tetragonal LaRhGeN (No. 129) was studied in DFT-r2SCAN, where its absorption of a small sphere in water (400 to 700 nm) equals 12 μm²/μm³ and its absorption of a small sphere in water (700 to 1350 nm) equals 9.9 μm²/μm³.

hexagonal HfPtGa (No. 189) was studied in DFT-r2SCAN, where its absorption of a small sphere in water (400 to 700 nm) equals 11 μm²/μm³ and its absorption of a small sphere in water (700 to 1350 nm) equals 4.3 μm²/μm³.

hexagonal Ta2Zn3Ge (No. 194) was studied in DFT-r2SCAN, where its absorption of a small sphere in water (400 to 700 nm) equals 12 μm²/μm³ and its absorption of a small sphere in water (700 to 1350 nm) equals 4.4 μm²/μm³.

tetragonal Mn3ZnGa2 (No. 123) was studied in DFT-r2SCAN, where its absorption of a small sphere in water (400 to 700 nm) equals 14 μm²/μm³ and its absorption of a small sphere in water (700 to 1350 nm) equals 5.6 μm²/μm³.

tetragonal LaPd8Pt4 (No. 139) was studied in DFT-r2SCAN, where its absorption of a small sphere in water (400 to 700 nm) equals 16 μm²/μm³ and its absorption of a small sphere in water (700 to 1350 nm) equals 3.8 μm²/μm³.

CaRhPdGe2 (I-4m2) was studied in DFT-r2SCAN, where its absorption of a small sphere in water (400 to 700 nm) equals 23 μm²/μm³ and its absorption of a small sphere in water (700 to 1350 nm) equals 6.5 μm²/μm³.

tetragonal Y2ZrAg (No. 123) was studied in DFT-r2SCAN, where its absorption of a small sphere in water (400 to 700 nm) equals 20 μm²/μm³ and its absorption of a small sphere in water (700 to 1350 nm) equals 4.8 μm²/μm³.

Within DFT-r2SCAN, L12 Cu3Zn is found to have an absorption of a small sphere in water (400 to 700 nm) of 29 μm²/μm³ and an absorption of a small sphere in water (700 to 1350 nm) of 0.70 μm²/μm³.

rhombohedral La8AsSe4S3 (No. 166) was studied in r2SCAN+rVV10, where its absorption of a small sphere in water (400 to 700 nm) equals 25 μm²/μm³ and its absorption of a small sphere in water (700 to 1350 nm) equals 23 μm²/μm³.

Hg (Im-3m) was studied in DFT-r2SCAN, where its absorption of a small sphere in water (400 to 700 nm) equals 8.9 μm²/μm³ and its absorption of a small sphere in water (700 to 1350 nm) equals 6.6 μm²/μm³.

orthorhombic CuS (No. 63) was studied in DFT-r2SCAN, where its absorption of a small sphere in water (400 to 700 nm) equals 11 μm²/μm³ and its absorption of a small sphere in water (700 to 1350 nm) equals 23 μm²/μm³.

Within DFT-r2SCAN, tetragonal Sr2Pd4AsP3 (No. 115) is found to have an absorption of a small sphere in water (400 to 700 nm) of 35 μm²/μm³ and an absorption of a small sphere in water (700 to 1350 nm) of 5.2 μm²/μm³.

Within DFT-r2SCAN, tetragonal LaRu2Sn2B (No. 123) is found to have an absorption of a small sphere in water (400 to 700 nm) of 12 μm²/μm³ and an absorption of a small sphere in water (700 to 1350 nm) of 7.1 μm²/μm³.

orthorhombic CaPd2Sn (No. 59) was studied in DFT-r2SCAN, where its absorption of a small sphere in water (400 to 700 nm) equals 29 μm²/μm³ and its absorption of a small sphere in water (700 to 1350 nm) equals 4.5 μm²/μm³.

Within r2SCAN+rVV10, monoclinic Ge2SbS3 (No. 11) is found to have an absorption of a small sphere in water (400 to 700 nm) of 7.7 μm²/μm³ and an absorption of a small sphere in water (700 to 1350 nm) of 3.7 μm²/μm³.

trigonal TiV3Zn2C2 (No. 156) was studied in DFT-r2SCAN, where its absorption of a small sphere in water (400 to 700 nm) equals 14 μm²/μm³ and its absorption of a small sphere in water (700 to 1350 nm) equals 4.8 μm²/μm³.

Within DFT-r2SCAN, monoclinic SrPd3Zn9 (No. 12) is found to have an absorption of a small sphere in water (400 to 700 nm) of 22 μm²/μm³ and an absorption of a small sphere in water (700 to 1350 nm) of 2.7 μm²/μm³.

ErNi2Si2 (I4/mmm) was studied in DFT-r2SCAN, where its absorption of a small sphere in water (400 to 700 nm) equals 22 μm²/μm³ and its absorption of a small sphere in water (700 to 1350 nm) equals 6.8 μm²/μm³.

BaCaZn4 (Immm) was studied in DFT-r2SCAN, where its absorption of a small sphere in water (400 to 700 nm) equals 37 μm²/μm³ and its absorption of a small sphere in water (700 to 1350 nm) equals 4.3 μm²/μm³.

tetragonal ScPt2In (No. 123) was studied in DFT-r2SCAN, where its absorption of a small sphere in water (400 to 700 nm) equals 14 μm²/μm³ and its absorption of a small sphere in water (700 to 1350 nm) equals 5.8 μm²/μm³.

Within DFT-r2SCAN, monoclinic Ti3Ta2Nb2 (No. 12) is found to have an absorption of a small sphere in water (400 to 700 nm) of 16 μm²/μm³ and an absorption of a small sphere in water (700 to 1350 nm) of 4.0 μm²/μm³.

hexagonal Ti5Sb3S (No. 193) was studied in DFT-r2SCAN, where its absorption of a small sphere in water (400 to 700 nm) equals 16 μm²/μm³ and its absorption of a small sphere in water (700 to 1350 nm) equals 5.6 μm²/μm³.

Within DFT-r2SCAN, orthorhombic GaNb2S4 (No. 44) is found to have an absorption of a small sphere in water (400 to 700 nm) of 6.8 μm²/μm³ and an absorption of a small sphere in water (700 to 1350 nm) of 3.1 μm²/μm³.

hexagonal Nb4GeC2P (No. 187) was studied in DFT-r2SCAN, where its absorption of a small sphere in water (400 to 700 nm) equals 13 μm²/μm³ and its absorption of a small sphere in water (700 to 1350 nm) equals 4.5 μm²/μm³.

Within DFT-r2SCAN, orthorhombic Nb6CrRu5 (No. 65) is found to have an absorption of a small sphere in water (400 to 700 nm) of 8.1 μm²/μm³ and an absorption of a small sphere in water (700 to 1350 nm) of 4.0 μm²/μm³.

tetragonal YMnB (No. 129) was studied in r2SCAN+rVV10, where its absorption of a small sphere in water (400 to 700 nm) equals 20 μm²/μm³ and its absorption of a small sphere in water (700 to 1350 nm) equals 7.3 μm²/μm³.

Within DFT-r2SCAN, Lu3Ni6Si2 (Im-3m) is found to have an absorption of a small sphere in water (400 to 700 nm) of 18 μm²/μm³ and an absorption of a small sphere in water (700 to 1350 nm) of 3.9 μm²/μm³.

tetragonal Ti5Ta2Co2Zn (No. 127) was studied in DFT-r2SCAN, where its absorption of a small sphere in water (400 to 700 nm) equals 11 μm²/μm³ and its absorption of a small sphere in water (700 to 1350 nm) equals 4.2 μm²/μm³.

Within DFT-r2SCAN, orthorhombic SrAg6Al6 (No. 71) is found to have an absorption of a small sphere in water (400 to 700 nm) of 13 μm²/μm³ and an absorption of a small sphere in water (700 to 1350 nm) of 3.5 μm²/μm³.

tetragonal BaRhIrB2 (No. 119) was studied in DFT-r2SCAN, where its absorption of a small sphere in water (400 to 700 nm) equals 15 μm²/μm³ and its absorption of a small sphere in water (700 to 1350 nm) equals 8.1 μm²/μm³.

Within DFT-r2SCAN, Ca2Pd4GaSi3 (P-4m2) is found to have an absorption of a small sphere in water (400 to 700 nm) of 36 μm²/μm³ and an absorption of a small sphere in water (700 to 1350 nm) of 4.5 μm²/μm³.

Within DFT-r2SCAN, tetragonal V4WMo5 (No. 123) is found to have an absorption of a small sphere in water (400 to 700 nm) of 10 μm²/μm³ and an absorption of a small sphere in water (700 to 1350 nm) of 3.9 μm²/μm³.